First-principles data

Calculations on Hf₂Cu₂Ga (space group P4/mbm, no. 127) with r²SCAN yield a CIELAB lightness of 79, a colour parameter a* of 1, a CIE b* of 1 and a CIELAB chroma C* of 2.

Calculations on Ba4MgAu3 (space group Pmm2) with r²SCAN yield a CIELAB lightness of 77, a colour parameter a* of 2, a CIE b* of 14 and a CIELAB chroma C* of 14.

Calculations on YRh₃Ge₂ (space group P6₃/mmc, no. 194) with r²SCAN yield a CIELAB lightness of 75, a colour parameter a* of 0.00, a CIE b* of 3 and a CIELAB chroma C* of 3.

With r²SCAN, we obtain for LaPtZn (space group Pnma) a CIELAB lightness of 76, a colour parameter a* of -1, a CIE b* of 8 and a CIELAB chroma C* of 8.

With r2SCAN+rVV10, we obtain for RbI₂Br₄ (space group Fddd, no. 70) a CIELAB lightness of 45, a colour parameter a* of 6, a CIE b* of 3 and a CIELAB chroma C* of 7.

Calculations on AgNTe₂ (space group Cmmm, no. 65) with r2SCAN+rVV10 yield a CIELAB lightness of 80, a colour parameter a* of -9, a CIE b* of 14 and a CIELAB chroma C* of 17.

With r²SCAN, we obtain for BaIr₆In₁₂ (space group R-3m, no. 166) a CIELAB lightness of 77, a colour parameter a* of -1, a CIE b* of 5 and a CIELAB chroma C* of 5.

With r²SCAN, we obtain for NbPd₂Pt (space group Pmmn, no. 59) a CIELAB lightness of 80, a colour parameter a* of 0.00, a CIE b* of -2 and a CIELAB chroma C* of 2.

With r²SCAN, we obtain for LuPtSi (space group Pnma, no. 62) a CIELAB lightness of 72, a colour parameter a* of -2, a CIE b* of 4 and a CIELAB chroma C* of 5.

Calculations on ScPd₁₄Au (space group P4/mmm, no. 123) with r²SCAN yield a CIELAB lightness of 85, a colour parameter a* of 1, a CIE b* of 6 and a CIELAB chroma C* of 6.

Calculations on Pd₂Pt₈Ga (space group C2/m, no. 12) with r²SCAN yield a CIELAB lightness of 88, a colour parameter a* of -1, a CIE b* of 4 and a CIELAB chroma C* of 4.

Calculations on ZnSc₄N₃ (space group P6₃/mmc, no. 194) with r²SCAN yield a CIELAB lightness of 55, a colour parameter a* of 0.00, a CIE b* of -5 and a CIELAB chroma C* of 5.